r²SCAN run on CaGeF (R-3m, rhombohedral) finished: electron effective mass m* = 0.31 m_0
r²SCAN run on Ti3Ir2PdGaAl2 (Amm2, orthorhombic) finished: elastic tensor component C44 = 82.0 GPa, elastic tensor component C55 = 99.4 GPa, elastic tensor component C66 = 97.3 GPa
r2SCAN shifted to the HSE06 gap run on SiO2 (Imma) finished: long-wavelength index of refraction = 1.35, high-frequency dielectric constant = 1.83, refractive index at a wavelength of 589 nm = 1.36, birefringence Δn at long wavelengths = 0.001, birefringence at 589 nm = 0.001, Abbe number = 87 [measured: SiO2 (amorphous): refractive index 1.46 (glass); SiO2 (phase not stated): size of the birefringence 0.009; SiO2 (α-quartz, P3121): electronic permittivity 2.4]
r²SCAN run on CaNi4B4 (P42/n) (remark: metallic, and in good metals electrons carry most of the heat) finished: Pugh's ductility index (B/G) = 2.33, compressional wave velocity = 7.22 km s⁻¹, transverse elastic wave velocity v_t = 3.77 km s⁻¹, average sound velocity = 4.22 km s⁻¹, θ_Debye = 576 K, minimum lattice contribution to the thermal conductivity = 1.7 W/m·K
r²SCAN run on LaY3Co (C2/m, monoclinic) finished: elastic tensor component C11 = 63.3 GPa, elastic tensor component C12 = 39.4 GPa, elastic tensor component C13 = 28.1 GPa, elastic tensor component C22 = 65.8 GPa, elastic tensor component C23 = 25.3 GPa, elastic tensor component C33 = 71.2 GPa
r2SCAN+rVV10 run on elemental chlorine (Cmce, orthorhombic) finished: electron effective mass m* = 2.50 m_0
r²SCAN run on YZrP (I4/mmm, tetragonal) finished: ρλ along the worst axis = 31.8 ×10⁻¹⁶ Ω m², degree of spin polarization of the current = 7 %
r²SCAN run on Ba2YZn6 (P6/mmm, hexagonal) finished: ε_2 at 0.5 eV excluding the intraband (Drude) term = 83, ε_2 at 0.75 eV excluding the intraband (Drude) term = 48, ε_2 at 1 eV excluding the intraband (Drude) term = 34, ε_2 at 1.25 eV excluding the intraband (Drude) term = 22, ε_2 at 1.5 eV excluding the intraband (Drude) term = 17, ε_2 at 2 eV excluding the intraband (Drude) term = 8.9